Crystal & Symmetry & Case & Method & Density of states within about 0.4 eV of the Fermi energy [states/eV per atom] & Spin polarisation of the electronic states near the Fermi level [%] & Highest spin moment of any atom [Bohr magnetons] \\
\hline
Ag1 Co6 Ir1 & P$\bar{6}$m2, no. 187 & 1 + 1 superlattice & r2SCAN meta-GGA & 0.780 & -58.67 & 1.965 \\